Computed values

formula  symmetry  system  functional  remark  result
NiSbO2  C222_1  ferromagnetic  DFT-HSE06  -  maximum local spin moment 0.986 μB
Mn3FeNi4  I4/mmm  -  DFT-PBEsol  -  magnetic moment per atom 2.0 μB per atom
ordered Mg0.5Hg0.25Zn0.25S  Cm  (010) in-plane biaxial strain of +3%  WC  -  median optical excitation energy 5.514 eV
Ti3NiS6  R-3  (0001) in-plane biaxial strain of +0.8%  PBEsol+DMFT  -  largest screened d-shell local moment in the paramagnetic phase 0.322 μB; highest instantaneous on-site magnetic moment of the d electrons 1.502 μB; mass enhancement m*/m 1.468
Ta2Nb3Ti2  R-3m  -  AM05  -  computed E_gap 0.0 eV
FrRb2SbTe4  I-42m  -  LAK  -  average electron effective mass 0.56 mₑ
orthorhombic Ba2In2O5  -  uniaxial strain ∥ [010]: +2%  TASK  doubtful  hole conductivity effective mass (directional harmonic mean) 0.779 mₑ
Zr2PdS6  P-1  -  HSE06+D3  -  mean atomic volume 21 Å³/atom